DFT results

At the DFT-PBEsol level, the band of the umbrella of CH3 bonded to Si (2 modes per cell) at the reacting site after the step O-H* + SiMe3(NMe2) → O-SiMe2(NMe2)* + CH4 on amorphous SiO2 surface with 4.1 OH groups per nm² (slab model with a cell area of 1.5 nm²) (remark: not checked against measurements; one small patch, and a learned potential made the glass; the product may have lower forms; rough, from few k-points) shows an in-plane IR intensity per cell (x + y) of 48 km/mol. At the rev-vdW-DF2 level, the band of the Si-H stretch of SiH bonded to three Si (the lower in wavenumber of 2 such; one mode per cell) at the reacting site after the step Si-H* + SiMe3(NMe2) → Si-SiMe3* + HNMe2 on Si(110), with one H on each top Si atom (1.3 nm² cell) (remark: not checked against measurements; the product may have lower forms) shows a per-cell infrared absorption intensity for light polarized normal to the surface of 5.3 km/mol.